crystal  case  functional  remark  result
amorphous MoO₃, OH coverage 4.1 nm⁻² (native MoOx model)  reaction O-H* + Ru(EtCp)2 → O-Ru(EtCp)* + EtCpH (Ru(EtCp)2 = bis(ethylcyclopentadienyl)ruthenium) at a full inhibitor layer of (dimethylamino)trimethylsilane (bound by SiMe3(NMe2) + H* → SiC3H9* + C2H7N; 2.7 per nm²), less one molecule per cell,, 1.46 nm² supercell, gas pressure 10 Pa  transition-state theory on rev-vdW-DF2//r²SCAN+rVV10  not checked against measurements; a lower path may exist; from a constrained structure, not a true saddle; one patch of a glass that a learned potential made; with estimated vibrations  Arrhenius activation energy referenced to the adsorbed state at 250 °C 2.41 eV; log10(k/s⁻¹) from the adsorbed state at 250 °C -10.0; base-10 logarithm of the reverse rate coefficient in s⁻¹ at 250 °C 0.5; decadic logarithm of the reaction probability per incident molecule at 250 °C -19.0
clean Cu(111)  reaction [C6H5N]H* + Cu(hfac)2 → [C6H5N]Cu(hfac)* + Hhfac (Cu(hfac)2 = bis(hexafluoroacetylacetonato)copper) at a full inhibitor layer of aniline (bound by aniline → C6H6N* + ½ H2; 5.4 per nm²), 1.48 nm² supercell  optB88-vdW//r²SCAN+rVV10  not checked against measurements; a lower path may exist; crowded by its periodic images; from a constrained structure, not a true saddle  barrier height measured from the adsorbed state 6.42 eV
bare Mo(110)  reaction C5H9O* → C4H9* + CO* at a full inhibitor layer of pivalic acid (bound by tBuCOOH → C5H9O* + O* + ½ H2; 2.6 per nm²), 1.54 nm² cell  transition-state theory on rev-vdW-DF2//r²SCAN+rVV10  r2SCAN+rVV10 missed its lab check on layers' densities and losses; the products may lie far above their lowest places; with estimated vibrations  base-10 logarithm of the reverse rate coefficient in s⁻¹ at 250 °C 12.1
amorphous HfO₂ with 6.7 OH/nm²  reaction C4H11O3Si* + H* → C4H10 + H2O3Si* at a full inhibitor layer of butyltrihydroxysilane (bound by Si(nBu)(OH)3 + OH* → SiC4H11O3* + H2O; 4.2 per nm²), 1.19 nm² supercell  r²SCAN+rVV10  one patch of a glass that a learned potential made; other bonds change too  Bader net atomic charge of the reacting O at the saddle point -1.27 e; Bader net atomic charge of the reacting H at the saddle point 0.35 e; Bader net atomic charge of the reacting Si at the saddle point 3.21 e; Bader net atomic charge of the reacting C at the saddle point -0.76 e
clean W(110)  H2 adsorbed on a full inhibitor layer of C6H6 (bound by C6H6 → C6H5* + ½ H2; 2.7 per nm²), 1.48 nm² supercell, gas pressure 10 Pa  transition-state theory on optB88-vdW//r²SCAN+rVV10  r2SCAN+rVV10 missed its lab check on layers' densities and losses  log10 of the equilibrium fractional coverage by the intact molecule at 250 °C, ignoring reactions -7.8
β-Si3N4(0001) with 6.0 OH and 6.0 NH per nm², carrying the product of O-H* + MoCp2H2 → O-MoH(C5H5)2* + H2  reaction MoH(C5H5)2* + H2 → MoH2(C5H5)2* + H* (with that H on an atom that held the fragment, and then MoC10H12 leaves to the gas), 1.50 nm² supercell  r²SCAN+rVV10  the slab has a lower form  d_TS(H–O) of the bond formed in the reaction 1.84 Å; d_TS(Mo–H) of the bond formed in the reaction 2.29 Å; H-H separation in the transition state, bond broken in the reaction 0.78 Å; lower bound on the saddle-point imaginary frequency 475 cm⁻¹; ZPE correction to E_TS (reference: separated reactants) 0.10 eV
amorphous SiO₂ with 4.1 OH/nm²  reaction C10H23Si* + H2O → C10H24OSi + H* at a full inhibitor layer of (dimethylamino)dimethyl(octyl)silane (bound by SiMe2(nOct)(NMe2) + H* → SiC10H23* + C2H7N; 2.8 per nm²), 1.45 nm² supercell, gas pressure 10 Pa  transition-state theory on HSE06-D3(BJ)//r²SCAN+rVV10  r2SCAN+rVV10 missed its lab check on layers' densities and losses; one patch of a glass that a learned potential made; the reference surface relaxed to a lower form; the slab has a lower form  Arrhenius activation energy referenced to the adsorbed state at 250 °C 1.09 eV; log10(k/s⁻¹) from the adsorbed state at 250 °C -0.6; base-10 logarithm of the reverse rate coefficient in s⁻¹ at 250 °C 1.7; Arrhenius desorption energy E_des of the gaseous product, T = 250 °C 1.26 eV; lg(k_des/s⁻¹) for gaseous product desorption, T = 250 °C 7.3; decadic logarithm of the reaction probability per incident molecule at 250 °C -13.6
hydrogen-passivated Si₀.₅Ge₀.₅(100)-(2×1) surface with a single H on every dimer atom  reaction RuCp2 → Ru(C5H5)* + C5H5* (RuCp2 = bis(cyclopentadienyl)ruthenium), 1.22 nm² supercell, gas pressure 10 Pa  transition-state theory on rev-vdW-DF2//r²SCAN+rVV10  this method missed its lab check on sticking probabilities; a lower path may exist; one random arrangement of the alloy; other bonds change too; the product can fall back, so it assumes a further step that takes 1 s; the saddle covers only part of the step; with estimated vibrations  log10 of the site-normalised net rate (s⁻¹) at 150 °C, parallel reactions not considered -29.6; log10 of the site-normalised net rate (s⁻¹) at 250 °C, parallel reactions not considered -26.4; log10 of the site-normalised net rate (s⁻¹) at 350 °C, parallel reactions not considered -24.1; log10 of the site-normalised net rate (s⁻¹) at 450 °C, parallel reactions not considered -22.5
hydroxylated (0001) surface of hexagonal La₂O₃ with 10.0 OH groups per nm²  bis(ethylcyclopentadienyl)ruthenium adsorbed on a full inhibitor layer of aniline (bound by aniline + OH* → C6H6N* + H2O; 3.3 per nm²), 1.20 nm² supercell, gas pressure 10 Pa  transition-state theory on r²SCAN+rVV10  not checked against measurements; the slab has a lower form; the surface has many forms, and lower ones may exist; with estimated vibrations  log10 of the equilibrium fractional coverage by the intact molecule at 250 °C, ignoring reactions -7.6
bare TiN(100)  reaction Ru(EtCp)(NC4H4) → C11H12NRu* + H* (by C-H scission, on the surface's metal atoms; Ru(EtCp)(NC4H4) = (ethylcyclopentadienyl)(pyrrolyl)ruthenium) at a full inhibitor layer of aniline (bound by aniline → C6H6N* + ½ H2; 4.5 per nm²), less one molecule per cell,, 1.78 nm² cell, gas at 10 Pa  transition-state theory on r²SCAN+rVV10  not checked against measurements; with estimated vibrations  Arrhenius activation energy referenced to the adsorbed state at 250 °C 0.94 eV; log10 of the prefactor of the reaction from the adsorbed state in s⁻¹ at 250 °C 13.1; log10(k/s⁻¹) from the adsorbed state at 250 °C 4.1; decadic logarithm of the reaction probability per incident molecule at 250 °C -9.0
Ge(100)-(2×1), with one H on each dimer atom versus methylated amorphous SiO2 (a model of SiOCH), with 2.8 Si-CH3 and 1.4 OH per nm²  initial uptake of bis(ethylcyclopentadienyl)ruthenium with no inhibitor, precursor gas at 10 Pa  transition-state theory on rev-vdW-DF2//r²SCAN+rVV10 (no better than guessing on published processes)  this method missed its lab check on sticking probabilities; first steps on ideal surfaces, not a film's selectivity; one patch of a glass that a learned potential made; the limits are for a further step that takes 1 s or no time; the slab may have a lower form; this approach missed its lab check on selectivity; uptake on SiOCH may be too high  lower limit of the log10 uptake rate ratio (H-terminated Ge/SiOCH) at 150 °C -0.7; upper-bound log10 relative uptake rate on H-passivated Ge with respect to SiOCH at 150 °C 2.2
bare Ru(0001)  H2 adsorbed on a full inhibitor layer of 1-hexyne (bound by BuCCH → C6H9* + ½ H2; 6.3 per nm²), 1.57 nm² cell  transition-state theory on r²SCAN+rVV10  this method missed its lab check on layers' densities and losses  log10 of the prefactor of molecular desorption in s⁻¹ at 250 °C 11.6; log10 of the molecular desorption rate constant in s⁻¹ at 150 °C 12.2; log10 of the molecular desorption rate constant in s⁻¹ at 250 °C 12.1; log10 of the molecular desorption rate constant in s⁻¹ at 350 °C 12.0; log10 of the molecular desorption rate constant in s⁻¹ at 450 °C 11.9
amorphous Ta2O5 with 4.7 OH per nm²  reaction O-H* + MoCp2H2 → O-MoH(C5H5)2* + H2 (MoCp2H2 = bis(cyclopentadienyl)dihydridomolybdenum), 1.27 nm² cell, gas at 10 Pa  transition-state theory on r²SCAN+rVV10  not checked against measurements; a structure isn't fully relaxed; one patch of a glass that a learned potential made; the slab has a lower form  log10 of the attempt frequency for desorption of the volatile product in s⁻¹ at 250 °C 12.7; lg(k_des/s⁻¹) for gaseous product desorption, T = 250 °C 12.9
bare TiSi₂(001) in the C54 phase  reaction C5H7O2* + H2O → Hacac + OH* at a full inhibitor layer of acetylacetone (enol) (bound by Hacac → C5H7O2* + H*; 2.6 per nm²), 1.57 nm² supercell, gas pressure 10 Pa  transition-state theory on optB88-vdW//r²SCAN+rVV10  r2SCAN+rVV10 missed its lab check on layers' densities and losses; a structure isn't fully relaxed; the slab has a lower form  base-10 logarithm of the reverse rate coefficient in s⁻¹ at 250 °C 10.3; Arrhenius desorption energy E_des of the gaseous product, T = 250 °C 1.65 eV; lg(k_des/s⁻¹) for gaseous product desorption, T = 250 °C 2.2
4H-SiC(0001) surface with one OH group bonded to each topmost Si  reaction Ru(dmbd)(CO)3 → Ru(dmbd)(CO)2* + CO (Ru(dmbd)(CO)3 = tricarbonyl(2,3-dimethylbutadiene)ruthenium), 0.98 nm² supercell, gas pressure 10 Pa  transition-state theory on r²SCAN+rVV10  this method missed its lab check on sticking probabilities; from a constrained structure, not a true saddle; on the hexagonally stacked one of this polytype's two terraces; with estimated vibrations  Arrhenius activation energy referenced to the adsorbed state at 250 °C 2.09 eV; log10 of the prefactor of the reaction from the adsorbed state in s⁻¹ at 250 °C 11.1; log10(k/s⁻¹) from the adsorbed state at 250 °C -9.1; decadic logarithm of the reaction probability per incident molecule at 250 °C -22.2
wurtzite-structure (B4) CoO(0001) with 5.7 bridging OH per nm², standing in for the native oxide of cobalt  reaction O-[C6H11]* + HfCl4 → O-HfCl3* + [C6H11]Cl at a full inhibitor layer of 3-hexyne (bound by hexyne + H* → C6H11*; 2.8 per nm²), 1.40 nm² supercell, gas pressure 10 Pa  transition-state theory on HSE06-D3(BJ)//r²SCAN+rVV10  not checked against measurements; from a constrained structure, not a true saddle; with estimated vibrations  log10(k/s⁻¹) from the adsorbed state at 250 °C -17.7